gaseous GeCl2(C2H4), name: dichloro(ethylene)germanium by G0W0@ωB97X-D3(BJ)//ωB97X-D3(BJ) (remark: not checked against measurements) => binding energy of occupied level 11 (counted from the highest, with levels of like energy grouped) 20.5 eV, binding energy of occupied level 12 (counted from the highest, with levels of like energy grouped) 24.1 eV, binding energy of occupied level 13 (counted from the highest, with levels of like energy grouped) 25.1 eV, binding energy of occupied level 14 (counted from the highest, with levels of like energy grouped) 25.3 eV
gaseous AsH2(iPr), name: isopropylarsine by G0W0@ωB97X-D3(BJ)//ωB97X-D3(BJ) (remark: not checked against measurements) => binding energy of occupied level 11 (counted from the highest, with levels of like energy grouped) 20.5 eV, binding energy of occupied level 12 (counted from the highest, with levels of like energy grouped) 22.5 eV, binding energy of occupied level 13 (counted from the highest, with levels of like energy grouped) 25.1 eV